First-principles data

## CaScAu2Pb2 in P-3m1
PET-OMat-S (machine-learned potential) results
wavenumber of the lowest-lying optical phonon at the Brillouin zone centre (negative if imaginary): 42.57 cm-1

## orthorhombic Sc2HfPt3 in Immm
DFT (r2SCAN) results
wavenumber of the lowest-lying optical phonon at the Brillouin zone centre (negative if imaginary): 68.98 cm-1

## rhombohedral Nb2V3Al in R-3m, (11-20) biaxial strain, ε = -1.2%
DFT (r2SCAN) results
wavenumber of the lowest-lying optical phonon at the Brillouin zone centre (negative if imaginary): 141.2 cm-1

## rhombohedral VFe4AlSi2 in R-3m, (10-10) biaxial strain, ε = -1.5%
SevenNet-l3i5 (machine-learned potential) results
wavenumber of the lowest-lying optical phonon at the Brillouin zone centre (negative if imaginary): 130.8 cm-1

## tetragonal LuSbS in I4/mmm
DFT (r2SCAN) results
wavenumber of the lowest-lying optical phonon at the Brillouin zone centre (negative if imaginary): -71.70 cm-1

## Ca4AsSe2Cl in I4/mmm
PET-MAD-S 1.6 (machine-learned potential) results
wavenumber of the lowest-lying optical phonon at the Brillouin zone centre (negative if imaginary): 88.15 cm-1
average κ_L at room temperature: 6.076 W m-1 K-1
κ_ph(300 K) perpendicular to the c axis: 7.007 W m-1 K-1
c-axis lattice thermal conductivity at room temperature: 4.214 W m-1 K-1
average lattice thermal conductivity of the isotopically pure crystal at room temperature: 6.210 W m-1 K-1

## TiCr2 in Fd-3m, -1.5% biaxial strain in the (001) plane
HSEsol results
wavenumber of the lowest-lying optical phonon at the Brillouin zone centre (negative if imaginary): 247.1 cm-1

## Al4PAs2Sb in R3m
DFT (r2SCAN) results
wavenumber of the lowest-lying optical phonon at the Brillouin zone centre (negative if imaginary): 52.96 cm-1
average κ_L at room temperature: 37.06 W m-1 K-1
κ_ph(300 K) perpendicular to the c axis: 44.96 W m-1 K-1
average lattice thermal conductivity of the isotopically pure crystal at room temperature: 37.45 W m-1 K-1